Simulation summary

With DFT-PBEsol, we obtain for the Hg_{Al} defect (11-fold site) in intermetallic Ba7Al13 (space group P-3m1, No. 164) (1 in 26) an electronic DOS in a window of about ±0.4 eV centered on the Fermi energy of 0.495 states/eV per atom.

Calculations on the copper zinc arsenide CuZnAs (space group P63mc, No. 186) with PET-OMat-S (machine-learned potential) yield an atomic volume of 18 Å3/atom.

With HISS, we obtain for the hafnium molybdenum germanide Hf10MoGe5 (space group C2/m, No. 12) (close pair) (remark: doubtful: it includes the strain energy of another functional's geometry) an energy change ΔE on forming the pair from isolated defects of -0.727 eV.

With mBEEF, we obtain for the (0001) surface of yttrium platinum silicide Y2Pt6Si (space group R-3m, No. 166) (17.3 Å film) (remark: doubtful: it includes the strain energy of another functional's geometry) a surface formation energy of 0.9 J/m2.

Calculations on Ag2BeSiTeSe3 (space group P1, No. 1) with DFT-PBEsol yield a harmonic average of the effective mass of holes over crystal directions of 0.267 m₀, a VRH shear modulus G of 19.91 GPa, a polycrystalline Young's modulus (Hill) of 53.86 GPa, a maximum zone-centre phonon frequency ω_max of the modelled cell of 472.1 cm⁻¹, an optical transition energy (median) of 4.257 eV and a formation energy referenced to the I-4 phases of BeAg2SiTe4 and BeAg2SiSe4 of 9.716 meV/atom.

With DFT-PBEsol, we obtain for the (100) surface of KGdPdO3 (space group C2/m) (18.8 Å film) a surface formation energy of 0.7 J/m2.

With WC, we obtain for the intermetallic Sr2MgZn (11-20) surface (space group R3m, No. 160) (9.5 Å film) an electronic DOS in a window of about ±0.2 eV centered on the Fermi energy of 0.841 states/eV per atom.

Calculations on a neutral La vacancy in Ca2La4As3N2 (space group I4/mmm) (33-atom cell) with DFT-r2SCAN yield an electronic DOS in a window of about ±0.4 eV centered on the Fermi energy of 0.065 states/eV per atom.

With GAM, we obtain for an ultrathin sheet of hafnium vanadium tin selenide Hf2VSnSe8 (space group P2/m, No. 10) (2 layers) (remark: not the ground state) an electronic DOS in a window of about ±0.2 eV centered on the Fermi energy of 0.399 states/eV per atom and a largest on-site spin moment of 0.000 Bohr magnetons.

With DFT-PBEsol, we obtain for the intermetallic Rh2Ni (10-10) surface (space group P-3m1, No. 164) (4.6 Å film) an electronic DOS in a window of about ±0.2 eV centered on the Fermi energy of 1.914 states/eV per atom, a spin polarisation near the Fermi level of -18.47 % and a largest on-site spin moment of 0.677 Bohr magnetons.

With DFT-r2SCAN, we obtain for intermetallic RhPdIn2 (space group P4/mmm, No. 123) an electronic DOS in a window of about ±0.4 eV centered on the Fermi energy of 0.416 states/eV per atom.

With DFT-r2SCAN, we obtain for the (010) surface of La2MnNiO6 (space group P21/c) (10.8 Å film) a conduction band minimum below the vacuum level of 4.3 eV.

Calculations on Zn4P6N12O (space group I-43m) with DFT-HSE06 yield a theoretical widest gap in the density of states around EF of 4.604 eV and a theoretical HOMO-LUMO gap of 4.604 eV.

With HSEsol, we obtain for the intermetallic Fe2Pt3Ni (1 1 0) surface (space group P4/mmm, No. 123) (7.6 Å film) (remark: doubtful: the run may have ended in a false, metastable or unconverged electronic or spin state) a workfunction of 4.7 eV.

With HSEsol, we obtain for the (010) surface of Hg3SSe2 (space group Cc) (6.4 Å film) a theoretical band gap of 1.4 eV.

With HISS, we obtain for the As_{Fe}^{0} defect in strontium copper iron arsenide Sr3Cu2Fe2As4 (space group P-3m1, No. 164) (33-atom cell) an electronic DOS in a window of about ±0.4 eV centered on the Fermi energy of 0.101 states/eV per atom, a spin polarisation near the Fermi level of -38.83 %, a M_tot per cell of 18.79 Bohr magnetons and a largest on-site spin moment of 3.586 Bohr magnetons.